Computed values

an O vacancy near the a-Al2O3/ZnO(11-20) interface (2.4 Å into the ZnO from interface 2, at a site bonded to 4 Zn) was studied in TASK (remark: one site in one model; shallow levels aren't counted), where its stable charge state q at EF = EV (ZnO) equals 2 e and its stable charge state for the Fermi level at the ZnO conduction band minimum equals 0.00 e.